DFT results

Compound & System & Functional & Remark & Result \\
\hline
anatase TiO$_{2}$ supercell of 16 formula units with 1 In and 1 Ta substituting for Ti & lowest-energy ordering located, σ = 0, SG Pmm2, ideal anatase setting with a ≤ b, monodomain, 0 K, fixed strain & DFT (LDA) & the same calculation in r2SCAN+rVV10 missed its lab check; functionals disagree on whether it's polar & mean static dielectric constant ε$_{0}$ 63.2; ε$_{a}$(0) 108; b-axis static dielectric constant 57.2; static permittivity parallel to the c axis 24.3 \\
perovskite BaTiO$_{3}$ where K substitutes for 4 Ba and Nb substitutes for 4 Ti, per 8 formula units & one SQS realization, stress-free, space group Cc, pseudocubic lattice axes a ≤ b ≤ c, monodomain at 0 K, mechanically clamped & r²SCAN+rVV10 with PBEsol's Born charges and ε∞ & this method missed its lab check; the cell is polar, so this may be a frozen ferroelectric's response & mean static dielectric constant ε$_{0}$ 168; ε$_{a}$(0) 81.4; b-axis static dielectric constant 211; static permittivity parallel to the c axis 211 \\
anatase TiO$_{2}$ co-doped with 1 V on Ti and 1 N on O sites per 16 formula units & most stable ordering found, relaxed to zero stress, space group Pm, a ≤ b in the parent anatase cell, single domain at 0 K, clamped lattice & DFT (LDA) & the same calculation in r2SCAN+rVV10 missed its lab check & mean static dielectric constant ε$_{0}$ 43.8; ε$_{a}$(0) 52.1; b-axis static dielectric constant 51.0; static permittivity parallel to the c axis 28.2 \\
monoclinic (P21/c) Hf0.75Zr0.25O2 with Ti on 6.25% of the cation sites & stress-free, one quasi-random Hf23Zr7Ti2O64 cell & r²SCAN+rVV10 & - & direction-averaged clamped-strain static permittivity 19.0; ε$_{min}$^S (static, smallest principal value) 15.2; intermediate principal component of the static permittivity tensor (clamped) 19.9; maximum principal static dielectric constant, strain-clamped 22.0 \\
Ho-doped, O-deficient tetragonal ZrO$_{2}$ (P42/nmc) with Ho on 6.25% of cation sites and compensating vacancies on 1.56% of O sites & stress-free, Zr$_{30}$Ho$_{2}$O$_{63}$ SQS supercell, one configuration & DFT-PBEsol & the same calculation in r2SCAN+rVV10 missed its lab check & direction-averaged clamped-strain static permittivity 43.5; ε$_{min}$^S (static, smallest principal value) 22.5; intermediate principal component of the static permittivity tensor (clamped) 53.0; maximum principal static dielectric constant, strain-clamped 54.9 \\
Ga/P co-doped tetragonal Hf$_{0.5}$Zr$_{0.5}$O$_{2}$ (P42/nmc) with 9.38% Ga and 9.38% P on the cation sites & stress-free, Hf$_{13}$Zr$_{13}$Ga$_{3}$P$_{3}$O$_{64}$ SQS supercell, one configuration & DFT (LDA) & the same calculation in r2SCAN+rVV10 missed its lab check; the tetragonal cell is distorted, and is tetragonal only on average & direction-averaged clamped-strain static permittivity 24.8; ε$_{min}$^S (static, smallest principal value) 22.1; intermediate principal component of the static permittivity tensor (clamped) 24.8; maximum principal static dielectric constant, strain-clamped 27.5 \\
polar orthorhombic (Pca21) ZrO2 with Si on 3.12% of the cation sites and Sn on 3.12% of the cation sites & stress-free, one quasi-random Zr30SiSnO64 cell & DFT-PBEsol & - & direction-averaged clamped-strain static permittivity 28.1; long-axis (a) static dielectric constant, strain-clamped 22.6; static dielectric constant along b at fixed strain 31.1; ε$_{c}$ at fixed strain (static, polar axis) 30.4 \\
monoclinic (P21/c) Hf0.5Zr0.5O2 with Ga on 3.12% of the cation sites and P on 3.12% of the cation sites & stress-free, one quasi-random Hf15Zr15GaPO64 cell & DFT (LDA) & - & direction-averaged clamped-strain static permittivity 18.2; ε$_{min}$^S (static, smallest principal value) 15.4; intermediate principal component of the static permittivity tensor (clamped) 18.6; maximum principal static dielectric constant, strain-clamped 20.5 \\
polar orthorhombic (Pca21) HfO2 with N on 1.56% of the anion sites and H on 1.56% of the anion sites & stress-free, Hf32O62NH cell & DFT-r2SCAN & - & direction-averaged clamped-strain static permittivity 21.6; long-axis (a) static dielectric constant, strain-clamped 19.4; static dielectric constant along b at fixed strain 23.0; ε$_{c}$ at fixed strain (static, polar axis) 22.4 \\
polar orthorhombic (Pca21) HfO2 with La on 12.5% of the cation sites and compensating vacancies on 3.12% of the O sites & (001) film at +2% biaxial strain, one quasi-random Hf28La4O62 cell & DFT-r2SCAN & not checked against measurements; the polar phase is strongly distorted & direction-averaged clamped-strain static permittivity 27.9; κ along the surface normal of the film (static, fixed strain) 30.8; mean optical dielectric constant 4.60; long-axis (a) static dielectric constant, strain-clamped 22.6; static dielectric constant along b at fixed strain 30.3; ε$_{c}$ at fixed strain (static, polar axis) 30.8 \\
polar orthorhombic (Pca21) Hf$_{0.25}$Zr$_{0.75}$O$_{2}$ with Ba on 3.12% of the cation sites and compensating vacancies on 1.56% of the O sites & stress-free, Zr$_{24}$Hf$_{7}$BaO$_{63}$ SQS supercell, one configuration & DFT-PBEsol & - & direction-averaged clamped-strain static permittivity 25.7; long-axis (a) static dielectric constant, strain-clamped 22.5; static dielectric constant along b at fixed strain 27.4; ε$_{c}$ at fixed strain (static, polar axis) 27.2 \\
Ca-doped, O-deficient tetragonal Hf$_{0.75}$Zr$_{0.25}$O$_{2}$ (P42/nmc) with Ca on 3.12% of cation sites and compensating vacancies on 1.56% of O sites & stress-free, Hf$_{23}$Zr$_{8}$CaO$_{63}$ SQS supercell, one configuration & DFT-r2SCAN & the same calculation in r2SCAN+rVV10 missed its lab check; linear only in small fields; functionals disagree widely & direction-averaged clamped-strain static permittivity 87.5; ε$_{min}$^S (static, smallest principal value) 19.5; intermediate principal component of the static permittivity tensor (clamped) 87.2; maximum principal static dielectric constant, strain-clamped 155.7 \\
perovskite polymorph of KTaO$_{3}$ & (110) film at +2% biaxial strain, space group Cmm2, pseudocubic axes a ≤ b, single domain at 0 K and fixed strain & DFT (LDA) & the same calculation in r2SCAN+rVV10 missed its lab check; the cell is polar, so this may be a frozen ferroelectric's response; the soft mode is very sensitive to the pseudopotentials & mean static dielectric constant ε$_{0}$ 102; out-of-plane ε(0) 111; ε$_{a}$(0) 129; b-axis static dielectric constant 129; static permittivity parallel to the c axis 47.9 \\
polar orthorhombic (Pca21) HfO2 with C on 1.56% of the anion sites and compensating vacancies on 1.56% of the O sites & stress-free, Hf32CO62 cell & DFT (LDA) & - & direction-averaged clamped-strain static permittivity 22.5; long-axis (a) static dielectric constant, strain-clamped 19.1; static dielectric constant along b at fixed strain 25.0; ε$_{c}$ at fixed strain (static, polar axis) 23.5 \\
polar orthorhombic (Pca21) Hf$_{0.5}$Zr$_{0.5}$O$_{2}$ with Ag on 6.25% of the cation sites and compensating vacancies on 4.69% of the O sites & stress-free, Hf$_{15}$Zr$_{15}$Ag$_{2}$O$_{61}$ SQS supercell, one configuration & DFT-HSE06 & - & direction-averaged clamped-strain static permittivity 26.0; long-axis (a) static dielectric constant, strain-clamped 21.5; static dielectric constant along b at fixed strain 24.4; ε$_{c}$ at fixed strain (static, polar axis) 32.2 \\
anatase TiO$_{2}$ supercell of 16 formula units with 1 B and 1 Ta substituting for Ti & stress-free P1 cell, most stable atomic arrangement found, axes from the ideal anatase lattice (a ≤ b), evaluated for a single domain at 0 K with strain clamped & r²SCAN+rVV10 with PBEsol's Born charges and ε∞ & this method missed its lab check; the cell is polar, so this may be a frozen ferroelectric's response & mean static dielectric constant ε$_{0}$ 42.6; ε$_{a}$(0) 51.0; b-axis static dielectric constant 51.7; static permittivity parallel to the c axis 25.0 \\
P21/c Hf$_{0.5}$Zr$_{0.5}$O$_{2}$ co-doped with 6.25% Y on the cation sublattice and 3.12% Cl on the anion sublattice & stress-free, Hf$_{15}$Zr$_{15}$Y$_{2}$O$_{62}$Cl$_{2}$ SQS supercell, one configuration & DFT-r2SCAN & - & direction-averaged clamped-strain static permittivity 19.3; ε$_{min}$^S (static, smallest principal value) 16.3; intermediate principal component of the static permittivity tensor (clamped) 20.4; maximum principal static dielectric constant, strain-clamped 21.3 \\
carbon-doped ZrO$_{2}$, monoclinic P21/c polymorph, 1.56% anion-site substitution, 1.56% of O sites vacant as compensation & Zr$_{32}$CO$_{62}$ supercell, zero stress & r²SCAN+rVV10 & - & direction-averaged clamped-strain static permittivity 19.7; ε$_{min}$^S (static, smallest principal value) 16.7; intermediate principal component of the static permittivity tensor (clamped) 20.7; maximum principal static dielectric constant, strain-clamped 21.7 \\
anatase TiO$_{2}$ supercell of 16 formula units with 1 Bi and 1 Ta substituting for Ti & stress-free P1 cell, most stable atomic arrangement found, axes from the ideal anatase lattice (a ≤ b), evaluated for a single domain at 0 K with strain clamped & DFT-PBEsol & the same calculation in r2SCAN+rVV10 missed its lab check; the cell is polar, so this may be a frozen ferroelectric's response & mean static dielectric constant ε$_{0}$ 45.3; ε$_{a}$(0) 47.5; b-axis static dielectric constant 60.9; static permittivity parallel to the c axis 27.5 \\
P21/c HfO$_{2}$ co-doped with 12.5% La on the cation sublattice and 6.25% F on the anion sublattice & stress-free, Hf$_{28}$La$_{4}$O$_{60}$F$_{4}$ SQS supercell, one configuration & r²SCAN+rVV10 & - & direction-averaged clamped-strain static permittivity 18.6; ε$_{min}$^S (static, smallest principal value) 16.5; intermediate principal component of the static permittivity tensor (clamped) 18.3; maximum principal static dielectric constant, strain-clamped 21.0 \\
Be-substituted rocksalt MgO (8 Be_Mg per 16-f.u. cell) & lowest-energy configuration located, stress-free, space-group symmetry I41/a, a$_{pc}$ ≤ b$_{pc}$ ≤ c$_{pc}$, clamped single domain at 0 K & r²SCAN+rVV10 with PBEsol's Born charges and ε∞ & this method missed its lab check; the rock-salt cell is probably only metastable; the rock-salt cell is far from its ideal form; r2SCAN+rVV10 misses the rise in permittivity seen in real (Be,Mg)O films & mean static dielectric constant ε$_{0}$ 8.62; ε$_{a}$(0) 8.60; b-axis static dielectric constant 8.63; static permittivity parallel to the c axis 8.63 \\
ZrO$_{2}$ with the monoclinic P21/c structure and dual cation substitution by Ca (6.25%) and Mo (6.25%) & stress-free, Zr$_{28}$Ca$_{2}$Mo$_{2}$O$_{64}$ SQS supercell, one configuration & DFT-HSE06 & - & direction-averaged clamped-strain static permittivity 21.7; ε$_{min}$^S (static, smallest principal value) 17.1; intermediate principal component of the static permittivity tensor (clamped) 22.6; maximum principal static dielectric constant, strain-clamped 25.4 \\
P21/c HfO$_{2}$ co-doped with 6.25% Al on the cation sublattice and 3.12% H on the anion sublattice & stress-free, Hf$_{30}$Al$_{2}$O$_{62}$H$_{2}$ SQS supercell, one configuration & DFT-HSE06 & - & direction-averaged clamped-strain static permittivity 16.7; ε$_{min}$^S (static, smallest principal value) 14.3; intermediate principal component of the static permittivity tensor (clamped) 17.1; maximum principal static dielectric constant, strain-clamped 18.9 \\
perovskite CaTiO3 with 1 Bi for Ca and 1 K for Ca in 8 formula units & lowest arrangement found, stress-free, space group Pm, pseudocubic axes a ≤ b ≤ c, single domain at 0 K and fixed strain & DFT (LDA) & the same calculation in r2SCAN+rVV10 missed its lab check; the perovskite cell's tilts and polarity may come from its cation order; functionals disagree over twofold along one direction; functionals give different space groups; the cell is polar, so this may be a frozen ferroelectric's response; r2SCAN+rVV10 overestimates undoped CaTiO3's permittivity & mean static dielectric constant ε$_{0}$ 104; ε$_{a}$(0) 135; b-axis static dielectric constant 138; static permittivity parallel to the c axis 38.2 \\